Computed values

CdHfF$_{6}$, (001)-oriented film, about 8 Å thick, with H for the outermost F by optPBE-vdW → conduction band minimum below the vacuum level 4.7 eV
RhPd (P3m1), (11$\bar{2}$0) face, 6.8 Å film by optB88-vdW (remark: doubtful) → N(E) within ~0.2 eV of E$_{F}$ 1.814 states/eV per atom
GaAl3BAs5 (Imm2) by PET-MAD-S 1.6 (machine-learned potential) → lowest q = 0 optical phonon frequency ν$_{opt}$ (minus sign if imaginary) 70.61 1/cm
AuCu (I4$_{1}$/amd) by LDA → N(E) within ~0.2 eV of E$_{F}$ 0.287 states/eV per atom, avg. Fermi velocity v$_{F}$ 11.20 10⁵ m/s
Y$_{5}$Sn$_{3}$ (I4/mcm), (100) face, 11.9 Å film by optPBE-vdW → N(E) within ~0.2 eV of E$_{F}$ 1.111 states/eV per atom
Cs4AuHCl2 (P2/m), O substituting for Cl (site 1 of 2), 1 in 8 by HSE06 (remark: doubtful) → theoretical widest band gap in the vicinity of the Fermi level 1.883 eV
KLi2AsBr6 (R-3, rhombohedral), (11-20) facet, 13.4 Å slab by HSE06 → theoretical band gap 3.6 eV
Sc$_{5}$Sb$_{4}$Se (Immm) by PET-OMat-S (machine-learned potential) → V/N 25 Å³/atom
Hf$_{3}$VN$_{4}$ (R$\bar{3}$m), W$_{Hf}$ (site 1 of 3), 5.56% W by HISS (remark: doubtful: the cell isn't fully relaxed) → N(E) within ~0.4 eV of E$_{F}$ 0.185 states/eV per atom
BaCu$_{2}$P$_{2}$ (I4/mmm) by HSE06 (remark: doubtful: it includes the strain energy of another functional's geometry) → E$_{f}$ -0.5 eV per atom
Ni4GeSi (P4mm), neutral Si vacancy, 24-atom cell by HSE06 → N(E) within ~0.4 eV of E$_{F}$ 0.324 states/eV per atom
La$_{2}$PdGa$_{10}$ (I4/mmm) by r2SCAN → theoretical band gap 0.0 eV